Calculated properties

Formula, Space group, Case, Functional, Result
trigonal VS2, P-3m1, "free-standing 2D crystal, 4-layer-thick film", PBE+D3(BJ), density of states within about 0.2 eV of the Fermi energy 0.682 states/eV per atom
tetragonal ReSTe, I-4m2, "In at the Re position (InRe), 1/8 substitution", DFT-PBE, "unit-cell edge length c 10.47 Å; doped-site bond distance d_avg, averaged over the 3 nearest neighbours 2.651 Å; lattice volume change on a per-atom basis 6.941 %"
tetragonal SrLiN, P42/mmc, "neutral missing N atom (VN), 24-atom cell, μ_i = μ_i(pure element)", PET-OMat-S (machine-learned potential), formation energy 2.10 eV
beta-Sn3N4, -, -, DFT-r2SCAN, m_e* 0.11 m_e